DFT results

At the DD-r2SCAN level, a substitutional selenium impurity at the oxygen site in monoclinic HfO2 (on O bonded to 3 Hf at 2.08 Å on average, magnetization 0 μB per cell at charge 0 and 1 μB per cell at charge -1) (remark: the host also self-traps holes; such values missed their lab check) shows an emission width at 0 K (hole capture at charge -1) of 0.52 eV.